First-principles data

At the TASK level, the arsenic vacancy (V_As) close to the interface of indium-terminated InAs(001) with HfO2 (5.0 Å deep in InAs, measured from interface 1 (upper cation-terminated (001) face of InAs against HfO2), 4 In neighbours) (remark: one site in one model; a metastable level in HSE06; the same calculation in HSE06 missed its lab check) shows an energy of the +3/+2 transition level relative to the valence-band edge of InAs of 0.13 eV and an energy of the 0/-1 transition level relative to the valence-band edge of InAs of 0.35 eV.
According to HSE06 + transition-state theory with a kT/h prefactor, a Si dangling bond (backed by two Ge and one Si) near the interface of HfO2/SiO2 on Si0.75Ge0.25(001) strained to Si (0.6 Å into the Si0.75Ge0.25 from interface 4, the lower (001) face of Si0.75Ge0.25 against SiO2, total charge 0, reaction: Si-F → bare Si + F in a nearby bond) (remark: one path at one site in one model; more than one step, with one saddle converged; not checked against measurements) has a log₁₀(kf / s⁻¹) at 125 °C of -18.2, a log₁₀(kf / s⁻¹) at 400 °C of -5.3, a common logarithm of the reverse rate per second at 125 °C of 4.2 and a common logarithm of the reverse rate per second at 400 °C of 8.0.